Calculated properties

Task: estimate the PET-OMAD-S (machine-learned potential) result for AlIn2P2Sb (#44) (biaxially strained by +0.75% in the (100) plane).
Answer: energy difference ΔE with respect to the unstrained lattice 1.072 meV per atom and mean biaxial stress (tension positive) 0.849 GPa

Task: estimate the vdW-DF2 result for Cd2SSe (#160) ([11-20], [0001] shear strain component = +1.8%).
Answer: energy difference ΔE with respect to the unstrained lattice 0.336 meV per atom and shear stress σs 0.195 GPa

Task: estimate the DFT-PBEsol result for AgNbS3 (#161) (ε = +3.6% along [1-100], all other strain components zero).
Answer: energy difference ΔE with respect to the unstrained lattice 9.235 meV per atom and σ_uniaxial (tensile > 0) 3.959 GPa

Task: estimate the DFT-PBE result for GeO4Sn (#65) (uniaxial strain ∥ [001]: -1.5%).
Answer: energy difference ΔE with respect to the unstrained lattice 2.306 meV per atom and σ_uniaxial (tensile > 0) -4.361 GPa

Task: estimate the GFN1-xTB (tight binding) result for WMoS3Se (P3m1) (-0.5% biaxial strain in the (0001) plane) (remark: doubtful: it relaxed to a cell whose proportions differ from the given one's by over 8%).
Answer: energy difference ΔE with respect to the unstrained lattice 0.563 meV per atom and mean biaxial stress (tension positive) -1.035 GPa

Task: estimate the DFT (LDA) result for stishovite (SiO2) (P42/mnm) (-1.2% uniaxial strain along [110]).
Answer: energy difference ΔE with respect to the unstrained lattice 2.175 meV per atom and σ_uniaxial (tensile > 0) -7.692 GPa

Q: What does PET-OMAD-S (machine-learned potential) give for cubic potassium metaniobate (biaxially strained by +1.5% in the (001) plane)?
A: The energy difference ΔE with respect to the unstrained lattice is 7.471 meV per atom and the mean biaxial stress (tension positive) is 6.069 GPa.

Task: estimate the DFT-PBE result for AgAlSSe (#160) (biaxially strained by -1.5% in the (0001) plane).
Answer: energy difference ΔE with respect to the unstrained lattice 2.857 meV per atom and mean biaxial stress (tension positive) -1.217 GPa

Q: What does WC give for WO3 (Pm-3m) (+1.6% biaxial strain in the (110) plane, other dimensions held)?
A: The energy difference ΔE with respect to the unstrained lattice is 12.55 meV per atom and the mean biaxial stress (tension positive) is 8.749 GPa.

Task: estimate the MACE-MPA-0 (machine-learned potential) result for C4MoZr3 (#12) (uniaxial strain ∥ [001]: +1.5%).
Answer: energy difference ΔE with respect to the unstrained lattice 3.525 meV per atom and σ_uniaxial (tensile > 0) 6.099 GPa

Task: estimate the SevenNet-l3i5 (machine-learned potential) result for GeNi2Pd2Si3 (#6) (biaxially strained by +3% in the (001) plane).
Answer: energy difference ΔE with respect to the unstrained lattice 11.30 meV per atom and mean biaxial stress (tension positive) 4.245 GPa

Task: estimate the PET-OMAD-S (machine-learned potential) result for B33 NiZr (biaxially strained by -0.8% in the (001) plane).
Answer: energy difference ΔE with respect to the unstrained lattice 0.882 meV per atom and mean biaxial stress (tension positive) -1.056 GPa

Task: estimate the MACE-MPA-0 (machine-learned potential) result for Al3GaIn2N6 (#8) (under biaxial strain of -3.6% in the (001) plane, other dimensions fixed).
Answer: energy difference ΔE with respect to the unstrained lattice 40.72 meV per atom and mean biaxial stress (tension positive) -15.69 GPa

Task: estimate the PET-OMat-S (machine-learned potential) result for InN2Sc (#166) (biaxially strained by +3% in the (11-20) plane).
Answer: energy difference ΔE with respect to the unstrained lattice 24.23 meV per atom and mean biaxial stress (tension positive) 10.22 GPa

Q: What does SevenNet-l3i5 (machine-learned potential) give for Al2As2GaP (#156) (uniaxial strain ∥ [0001]: -1%)?
A: The energy difference ΔE with respect to the unstrained lattice is 0.790 meV per atom and the σ_uniaxial (tensile > 0) is -1.116 GPa.

Q: What does PBE+D3(BJ) give for BiSb3Se2Te4 (R3m) (-4.5% biaxial strain in the (0001) plane, other dimensions held)?
A: The energy difference ΔE with respect to the unstrained lattice is 45.23 meV per atom and the mean biaxial stress (tension positive) is -5.781 GPa.

Q: What does PBE+D3(BJ) give for HfSSe (#156) (biaxially strained by -2.4% in the (0001) plane)?
A: The energy difference ΔE with respect to the unstrained lattice is 14.50 meV per atom and the mean biaxial stress (tension positive) is -4.080 GPa.

Q: What does rev-vdW-DF2 give for Ge7Se8Sn (#8) (uniaxial strain ∥ [100]: -1%)?
A: The energy difference ΔE with respect to the unstrained lattice is 0.203 meV per atom and the σ_uniaxial (tensile > 0) is -0.223 GPa.

Q: What does PET-OMat-S (machine-learned potential) give for Mo3TaW4 (#65) (uniaxial strain ∥ [010]: -1%)?
A: The energy difference ΔE with respect to the unstrained lattice is 1.524 meV per atom and the σ_uniaxial (tensile > 0) is -2.999 GPa.

Task: estimate the GFN1-xTB (tight binding) result for TiO2-II (Pbcn) (-1% uniaxial strain along [001]).
Answer: energy difference ΔE with respect to the unstrained lattice 0.628 meV per atom and σ_uniaxial (tensile > 0) -2.215 GPa

Task: estimate the rev-vdW-DF2 result for Cd2PI (P3m1) (-0.8% biaxial strain in the (0001) plane).
Answer: energy difference ΔE with respect to the unstrained lattice 1.404 meV per atom and mean biaxial stress (tension positive) -0.744 GPa

Q: What does r2SCAN+D3(BJ) give for H2SeO4 (P212121) (+1% uniaxial strain along [010])?
A: The energy difference ΔE with respect to the unstrained lattice is -0.026 meV per atom and the σ_uniaxial (tensile > 0) is 0.437 GPa.

Task: estimate the PET-MAD-S 1.6 (machine-learned potential) result for rhombohedral elemental bismuth (#166) (under biaxial strain of +1.5% in the (0001) plane, other dimensions fixed).
Answer: energy difference ΔE with respect to the unstrained lattice 4.079 meV per atom and mean biaxial stress (tension positive) 1.149 GPa

Task: estimate the PET-OMat-S (machine-learned potential) result for BiSbTe4Tl2 (#12) (ε = +1.5% along [100], all other strain components zero).
Answer: energy difference ΔE with respect to the unstrained lattice 0.903 meV per atom and σ_uniaxial (tensile > 0) 0.539 GPa